Calculated properties

[DFT-PBEsol] HfZr2Ir2Cu [C2/m] (remark: doubtful: it relaxed to a cell whose proportions differ from the given one's by over 8%): ΔE_f = -0.64 eV atom⁻¹